Experimentally, unstrained ZnS (zincblende, F-43m) has a band gap of 3.7 eV (300 K). zinc-blende ZnS (space group F-43m) (+2% biaxial strain in the (111) plane) was studied in GGA-PBE, where its computed smallest direct gap equals 1.790 eV. In experiments on unstrained WO3 (P21/c), the electron mass is 0.9 m_e (298 K, approximate value). Within GGA-PBEsol, tetragonal WO$_3$ (space group P4/ncc) ((001) biaxial strain, ε = +1.2%) (remark: doubtful) is found to have an electron band mass of 0.25 m_0. ScIn$_2$AlO$_6$ (space group Cm) (+0.5% uniaxial deformation along [100]) was studied in GGA-PBE, where its strain energy equals 0.063 meV/atom and its uniaxial normal stress (compression negative) equals 0.483 GPa. Ir$_6$PtNi (space group P-6m2) was studied in LDA, where its computed bandgap equals 0.0 eV.